tetragonal SrZn₂InGa (100) surface [#107], d_slab = 8.8 Å
functional: DFT (LDA)
near-Fermi-level density of states (DOS, window half-width ≈ 0.2 eV): 0.467 states/eV per atom

VMo2CrN4 [P-6m2], (11-20) surface, 5.5 Å film
functional: DFT (r2SCAN)
surface formation energy: 2.68 J/m2

wurtzite MgTe [#186], Mo substituting for Mg, 1 out of 24
functional: r2SCANh
remark: doubtful
calculated largest spacing between adjacent energy levels near the Fermi level: 1.203 eV
lab value: undoped MgTe (β, wurtzite, P63mc): band gap 3.49 eV (direct)

VPt5Ni6 [Immm], (001) surface, 11.3 Å film
functional: DFT (r2SCAN)
electron work function: 5.17 eV

Au3Cu [Pmmn], (001) surface, 9.8 Å film
functional: EAM (force field)
surface formation energy: 1.14 J/m2

orthorhombic WTiC₂ [#25], neutral vacant W site, periodic cell with 32 atoms
functional: hybrid DFT (HSE06)
near-Fermi-level density of states (DOS, window half-width ≈ 0.4 eV): 0.430 states/eV per atom

MgAs2 [Cmce]
functional: sX-LDA
remark: doubtful: the gap is so narrow that the bands may be crossed or inverted
calculated band gap Eg: 0.09 eV

orthorhombic Ag₂SnTe₃ (110) surface [#36], d_slab = 20.2 Å
functional: DFT (LDA)
remark: doubtful: it includes the strain energy of another functional's geometry
surface formation energy: 0.35 J/m2

monoclinic BiIn₂Sb₃Te₉ [#8], ultrathin sheet, 1-layer-thick film
functional: r2SCAN+D3(BJ)-ATM
remark: doubtful: it includes the strain energy of another functional's geometry
heat of formation: -0.18 eV atom⁻¹

monoclinic La₆PS₅ (010) surface [#12], d_slab = 12.4 Å
functional: hybrid DFT (HSE06)
calculated band gap Eg: 0.00 eV

rhombohedral CsRb₂YI₆ [#146], Te substituting for I (site 1 of 2), 1 out of 18
functional: AM05
net spin magnetic moment per cell: 1 μB
largest local spin magnetic moment μ_spin: 0.403 μB

monoclinic Sc₃BiSbTe [#5]
functional: DFT (r2SCAN)
mean bond length at the Sb site for 6-fold coordination: 2.929 Å
mean bond length at the Bi site for 6-fold coordination: 2.977 Å